First-principles data

Crystal, System, Functional, Remark, ΔE_b(C 1s) vs. gas-phase Zr[N(CH3)2]4 (C bonded to 3 H and N) [eV]
"SiO2 (amorphous, 4.1 surface OH per nm²)", "C atom (in C8H26N4Zr; bonded to 3 H and N; one of 8 alike) of reacted Zr(NMe2)4 (turned into C8H26N4Zr (with H2 from the slab, on O)), coverage 0.69 per nm²", PBEsol ΔSCF on r2SCAN+rVV10 geometries, "not checked against measurements; one small patch, and a learned potential made the glass; the surface is metastable, as it has a lower form; other products may be lower", 0.40